Calculated properties

ZnPt(CN)4 (P42/mcm) by r2SCAN => atomic volume 19.3 Å³/atom
WTc4N3 (No. 187) by r2SCAN => atomic volume 10.9 Å³/atom
LiRuWO6 (No. 163) by r2SCAN => atomic volume 10.2 Å³/atom
KMn4Sb3 (P4/mmm) by r²SCAN+rVV10 => atomic volume 26.0 Å³/atom
Na2AuBi (No. 216) by r2SCAN => atomic volume 22.8 Å³/atom
Pd2F5 (C2) by r2SCAN => atomic volume 13.3 Å³/atom
As2TeSe2 (P21/c) by r²SCAN+rVV10 => atomic volume 27.6 Å³/atom
YCl2F (No. 194) by rev-vdW-DF2 => atomic volume 21.2 Å³/atom